At the r²SCAN level, the (100) surface plane of HfZrTi2N2 [Cmmm] (slab thickness = 7.0 Å) shows an electronic DOS in a window of about ±0.2 eV centered on the Fermi energy of 0.568 states/eV per atom.

At the PBEsol level, the (11-20) surface plane of V2CAs MAX phase (slab thickness = 6.1 Å) shows an electronic DOS in a window of about ±0.2 eV centered on the Fermi energy of 0.848 states/eV per atom.

According to BLYP, PtSi4 [P4/nbm] (remark: doubtful) has an electronic DOS in a window of about ±0.2 eV centered on the Fermi energy of 0.283 states/eV per atom.

According to LDA, the (11-20) surface plane of rhombohedral perovskite LaCuO3 (slab thickness = 11.0 Å) (remark: doubtful: the cells may differ in a second way, such as a distortion that only some of them made, so their differences needn't come from the stated change) has an electronic DOS in a window of about ±0.2 eV centered on the Fermi energy of 0.357 states/eV per atom.

According to PBEsol, RuIr [R-3m] has an electronic DOS in a window of about ±0.2 eV centered on the Fermi energy of 0.924 states/eV per atom and a mean carrier speed at the Fermi energy of 6.831 10⁵ m/s.

According to PBEsol, the (001) surface plane of rock-salt scandium(III) nitride [Fm-3m] (slab thickness = 13.6 Å) has an electronic DOS in a window of about ±0.2 eV centered on the Fermi energy of 0.015 states/eV per atom.

At the PBE level, the (010) surface plane of V2NbTa2C5 [Immm] (slab thickness = 6.6 Å) shows an electronic DOS in a window of about ±0.2 eV centered on the Fermi energy of 0.470 states/eV per atom.

According to optB88-vdW, the (010) surface of Ti6CN5 [C2/m] (13.6 Å film) has an electronic DOS in a window of about ±0.2 eV centered on the Fermi energy of 0.400 states/eV per atom.